Task: estimate the PBE+U result for ordered Mg₀.₄Zn₀.₆Te(010) (No. 160) (8.7 Å film).
Answer: ionization potential (IP) 5.61 eV

Q: What does TPSS give for ZrCrN2 (P-6m2)?
A: The near-Fermi-level density of states (DOS, window half-width ≈ 0.4 eV) is 0.539 states/eV per atom, the spin polarization around the Fermi energy is 34.50 % and the maximum site-projected spin moment is 1.789 μB.

Q: What does DFT-PBEsol give for MgV₂O₆(010) (No. 12) (6.9 Å film)?
A: The ionization potential (IP) is 7.55 eV.

Task: estimate the DFT-PBE result for InCu₃O₂(0001) (No. 166) (9.8 Å film).
Answer: CBM depth below vacuum 4.36 eV